crystal  symmetry  method  density of states within about 0.2 eV of the Fermi level [states/eV per atom]
TaVMoSi6  P2  DFT (PBE)  0.401
Ti2WC3  I4/mmm  AM05  0.359
In2AlGaN3As  Cm  PBEsol+D3(BJ)  0.108
Au3In3Sb2  Pmm2  DFT (PBE)  0.452